RhClI2, sheet by r²SCAN → electron affinity 4.6 eV
thallous fluoride, (010) thin film, t ≈ 9 Å, outermost Tl atoms replaced with Cs by HSE → electron affinity 0.6 eV
trigonal S2 Se1 Zn3(10-10) slab (space group P31m), 5.8 Å slab by GGA-PBEsol → electron affinity 3.5 eV
hexagonal C1 F1 Fr1 O3 Pb1(11-20) slab (space group P-6m2), 5.4 Å slab by N12-SX → electron affinity 1.1 eV
tetragonal Br1 Sb1 Sr2(101) slab (space group I4$_1$/amd), 5.8 Å slab by HSE → electron affinity 1.6 eV
orthorhombic Ge2 Hf1 O8 Sn1(100) slab (space group Cmmm), 9.7 Å slab by HISS+SOC → electron affinity 6.2 eV
Zr2N2Te (space group P63/mmc), (11-20) surface, 3.7 Å film by HSE → electron affinity 4.3 eV
PtGeS (space group Pca21), (100) surface, 11.7 Å film by MVS → electron affinity 4.8 eV
MgCd2Hg2Te5 (space group Imm2), (100) surface, 9.2 Å film by HSE → electron affinity 3.8 eV
monoclinic S1 Se4 Sn5(100) slab (space group C2/m), 6.0 Å slab by MS-PBEl → electron affinity 4.1 eV
tetragonal intermetallic BaCaPb(101) slab (space group P4/nmm), 4.4 Å slab by r²SCAN+rVV10 → electron affinity 2.1 eV
rhombohedral I2 O1 Th1 (space group R3m), free-standing 2D crystal, 4L by rVV10 (remark: doubtful) → electron affinity 4.4 eV
BaSrZnP2 (space group Cmc21), (100) surface, 4.2 Å film by sX-LDA → electron affinity 1.6 eV
monoclinic gold monoiodide (space group C2/m), free-standing 2D crystal, number of layers: 1 by PBEsol+D3(BJ) → electron affinity 3.2 eV
tetragonal Sb2 Sr2 Te1(101) slab (space group I4/mmm), 12.5 Å slab by MS0 → electron affinity 2.6 eV
triclinic scandium thiophosphate (space group P-1), free-standing 2D crystal, 2L by rVV10 → electron affinity 4.8 eV
tetragonal Pb2 S1 Se1(101) slab (space group I4$_1$/amd), 10.7 Å slab by r²SCAN+rVV10 → electron affinity 3.4 eV
orthorhombic Cs3 O2 S2 V1(100) slab (space group Imm2), 13.0 Å slab by HSE → electron affinity 1.5 eV
orthorhombic tin silicide SnSi$_3$(100) slab (space group Pmmn), hydrogen-terminated film, 8.1 Å thick by MS-B86bl → electron affinity 3.2 eV
trigonal Cs2 O6 Pd1 Te1(11-20) slab (space group P-3m1), 6.4 Å slab by HSE → electron affinity 2.9 eV
monoclinic lead mercury sulfide Pb$_2$HgS$_3$(100) slab (space group C2/m), 18.0 Å slab by HISS+SOC → electron affinity 3.7 eV
tetragonal Ag2 Ge1 Hg1 Se4(100) slab (space group I-42m), 11.8 Å slab by HISS+SOC → electron affinity 5.0 eV
scandium selenide ScSe$_2$, (001) thin film, t ≈ 10 Å, outermost Se atoms replaced with S by HSEsol → electron affinity 4.2 eV
orthorhombic Ba3 Ge1 O1(100) slab (space group Pnma), 15.1 Å slab by r²SCAN → electron affinity 1.5 eV
orthorhombic Cd1 Ga1 N1 O1(010) slab (space group Pca2$_1$), 13.8 Å slab by HISS → electron affinity 3.2 eV
ScGa2N3 (space group Cmc21), (110) surface, 9.7 Å film by r²SCAN → electron affinity 2.4 eV
Mg2Cd3S3Te2 (space group R3m), (11-20) surface, 6.4 Å film by sX-LDA → electron affinity 3.9 eV
monoclinic bismuth rhodium bromide BiRhBr$_6$ (space group C2), free-standing 2D crystal, 2L by r²SCAN+D3(BJ) → electron affinity 4.9 eV
trigonal Ac1 O6 Sc1 Te1(11-20) slab (space group P312), 10.7 Å slab by r²SCAN+rVV10 → electron affinity 3.9 eV
trigonal yttrium scandium copper oxide YScCu$_2$O$_4$(11-20) slab (space group P-3m1), 6.7 Å slab by GGA-PBEsol → electron affinity 1.9 eV
SrLaCuSe3 (space group P21/m), (010) surface, 8.2 Å film by r²SCAN → electron affinity 2.8 eV
NaCl-type potassium bromide(001) slab, 16.4 Å slab by HSE → electron affinity 1.3 eV [observed: KBr (Fm-3m): electron affinity = 0.5 eV (single crystal, from Ag vacuum threshold minus Ag contact barrier, internal photoemission threshold)]